Simulation summary

PBE gives AlO₆Pb₂Ta in Fm3̄m, no. 225 a me* of 0.27 m_0.
SCAN gives Al4AsSb3 in R3m a me* of 0.13 m_0.
WC gives MoSeTe in P6₃mc, no. 186 a me* of 0.48 m_0.
r²SCAN+D3(BJ) gives HfZrSiGeO8 in Pm (remark: doubtful) a me* of 1.10 m_0.
PBEsol+U gives CO₆SiTi in P2, no. 3 (remark: doubtful) a me* of 2.63 m_0.
revPBE gives ZrGeSi4N8 in F-43m a me* of 0.31 m_0.
PBEsol gives Ca₄O₈PbSn in P2/m, no. 10 a me* of 0.41 m_0.
rev-vdW-DF2 gives a 2D sheet of hexagonal MoTe₂ (1 layer) a me* of 0.58 m_0.
AM05 gives In₄MgO₈Zn in F4̄3m, no. 216 a me* of 0.20 m_0.
PBE predicts that In4Al2P3As3 in Cm has a me* of 0.05 m_0.
PBEsol+D3(BJ) gives a 2D sheet of GaInSe₂ in P3̄m1, no. 164 (1 layer) a me* of 0.16 m_0.
r²SCAN predicts that Al₄AsPSb₂ in Cm, no. 8 has a me* of 0.16 m_0.